rigid-ion Morse (force field) predicts that ZrAl$_2$SrO$_6$ (R32) (remark: without LO-TO splitting) has a highest phonon wavenumber at q = 0 (without LO–TO splitting) of 903 1/cm.
DFT (PBEsol) gives ordered Cd$_{0.8}$Hg$_{0.2}$Te (Imm2) (remark: without LO-TO splitting) a highest phonon wavenumber at q = 0 (without LO–TO splitting) of 154 1/cm.
PET-OMat-S (machine-learned potential) gives Ni$_4$BC (I422) (remark: without LO-TO splitting) a highest phonon wavenumber at q = 0 (without LO–TO splitting) of 487 1/cm.
r2SCAN meta-GGA gives AgInAsCl (P3m1) (-1% biaxial strain in the (0001) plane) (remark: without LO-TO splitting) a highest phonon wavenumber at q = 0 (without LO–TO splitting) of 240 1/cm.
DFT (PBEsol) gives ZrSi$_2$N$_4$ (R3m) ((0001) biaxial strain, ε = +1.2%) (remark: without LO-TO splitting) a highest phonon wavenumber at q = 0 (without LO–TO splitting) of 907 1/cm.
DFT (PBEsol) gives LiMgBi (P4/nmm) (remark: without LO-TO splitting) a highest phonon wavenumber at q = 0 (without LO–TO splitting) of 331 1/cm.
SevenNet-l3i5 (machine-learned potential) predicts that AuIn$_2$Sb$_3$ (P$\bar{3}$m1) (remark: without LO-TO splitting) has a highest phonon wavenumber at q = 0 (without LO–TO splitting) of 104 1/cm.
DFT (PBEsol) gives CuAl (P4/mmm) (ε_[110] = -0.75%, uniaxial) (remark: without LO-TO splitting) a highest phonon wavenumber at q = 0 (without LO–TO splitting) of 264 1/cm.